DFT results

- SiH2I adsorbed on Si-terminated IrSi(011) (axes b < a < c) precovered with 8.3 I per nm², 1.57 nm² cell: rev-vdW-DF2 (remark: the layer rearranges into a higher form than its reference, and a lower one may exist; an adsorbed state may be short-lived) shortest bond from adsorbate Si to surface Ir 2.33 Å, shortest bond from adsorbate H to surface Ir 1.74 Å, shortest bond from adsorbate I to surface Si 2.70 Å, longest Si-H bond length within the adsorbate 1.70 Å, Si-I bond length within the adsorbate 2.60 Å